DFT results

LDA run on Hg4ZnS4Se (R3m) finished: enthalpy of formation = -0.48 eV atom⁻¹
PBEsol run on lithium aluminum disulfide (P-4m2) finished: enthalpy of formation = -1.26 eV atom⁻¹
LDA run on BiFeB2O6 (R-3) (remark: not the ground state; doubtful: it includes the strain energy of another functional's geometry) finished: enthalpy of formation = -2.02 eV atom⁻¹
HSE06 run on Ca2MoO5 (C2) finished: enthalpy of formation = -2.61 eV atom⁻¹
PET-MAD-S 1.6 (machine-learned potential) run on MgTi4InN2 (P-6m2) finished: enthalpy of formation = -1.15 eV atom⁻¹
r²SCAN run on In2Ga3Sb5 (R3m) finished: enthalpy of formation = -0.21 eV atom⁻¹
MS2 run on CdMgO2 (P63/mmc) finished: enthalpy of formation = -1.26 eV atom⁻¹
LDA run on TiGa2Al (I4/mmm) finished: enthalpy of formation = -0.43 eV atom⁻¹
vdW-DF-cx run on orthorhombic BaNi2P4 finished: enthalpy of formation = -0.72 eV atom⁻¹
AM05 run on Cu4TiTe2S2 (Fmm2) finished: enthalpy of formation = -0.31 eV atom⁻¹
WC run on Ti2InGa (P4/mmm) finished: enthalpy of formation = -0.36 eV atom⁻¹
PBEsol run on Cs2Ni2CoS4 (Fmmm) finished: enthalpy of formation = -0.77 eV atom⁻¹
mBEEF run on ZrVC (I-42d) (remark: doubtful: it includes the strain energy of another functional's geometry) finished: enthalpy of formation = -0.43 eV atom⁻¹
PBEsol run on MgSn2Zn4O7 (R3m) finished: enthalpy of formation = -1.43 eV atom⁻¹
r²SCAN run on CaMnBr5Cl (P1) (remark: doubtful: it includes the strain energy of another functional's geometry) finished: enthalpy of formation = -1.49 eV atom⁻¹
HSE06 run on TiNbAu (P4/nmm) finished: enthalpy of formation = -0.29 eV atom⁻¹